Computed values

a-In–Ga–Zn–O with cation ratio In:Ga:Zn = 3:1:1, O atom (bonded to 2 In and 1 Zn; to 2 In and 2 Zn without the defect; 3.19 Å from the defect) at an O vacancy (charge +2; the missing O was bonded to 2 In and 2 Zn; nearest metals Zn at 2.1 Å, In at 2.2 Å, In at 2.4 Å, Zn at 3.1 Å and In at 3.8 Å)
functional: DFT-r2SCAN
remark: not checked against measurements; a learned potential made the glass; without the cell's charged background, about 0.2 eV higher per unit of positive charge; with the core hole its sign may differ
ΔEB(O 1s, initial state) with respect to the pristine-film O average: -0.50 eV
defect-induced initial-state shift in the O 1s binding energy of the same atom: -0.74 eV